{"formula": "Ba3Al10GeO20 (100)", "sg": "C2/m, No. 12", "case": "outermost layer 2 O, subsurface Ba, from the bulk band edges", "xc": "hybrid DFT (HSE06)", "electron affinity [eV]": 0.30}
{"formula": "barium tetragermanate-type BaSi4O9 (10-10)", "sg": "P321, No. 150", "case": "outermost layer O, subsurface SiO, from the bulk band edges", "xc": "hybrid DFT (HSE06)", "electron affinity [eV]": 2.63}